Calculated properties

DFT-PBEsol gives the SrEuAsI(112̄0) surface (space group R3m) (4.5 Å thick film) a γ_surf of 0.61 J/m2.